Computed values

## monoclinic SnGe₂ (001) surface (No. 12), 8.2 Å film, hydrogen-capped
r2SCAN results
nucleus-to-nucleus film thickness excluding hydrogen atoms: 6.950 Å
closest contact distance among atoms other than hydrogen: 2.438 Å